Computed values

formula  space group  theory  negative of the RPA formation enthalpy per unit volume [kJ/cm³]
Rh$_7$IrAl$_8$  No. 160  derived from r²SCAN and from the RPA on formation and cohesion (on r²SCAN's orbitals)  9.73
Zn$_3$Te$_2$Se  No. 9  derived from r²SCAN+rVV10 and from the RPA on formation and cohesion (on r²SCAN's orbitals)  4.23
LiZn$_2$ScS$_4$  No. 156  derived from r²SCAN+rVV10 and from the RPA on formation and cohesion (on r²SCAN's orbitals)  13.03